Calculated properties

CrSb2 (Pnn2) by DFT (PBEsol) -> lattice constant a 5.946 Å, lattice constant b 6.802 Å, lattice constant c 3.252 Å, density 7.460 g/cm³, mean distance to the nearest neighbour 2.653 Å, shortest distance from Cr to its first shell of neighbours 2.653 Å [measured: CrSb2 (loellingite, Pnnm): density = 7.25 g/cm³ (80 K)]
Ba2Zn2GeSn (P-6m2), +3% uniaxial strain along [0001], other dimensions held by r2SCAN meta-GGA -> mean distance to the nearest neighbour 2.953 Å, shortest distance from Zn to its first shell of neighbours 2.633 Å, longest distance from Zn to its first shell of neighbours 2.633 Å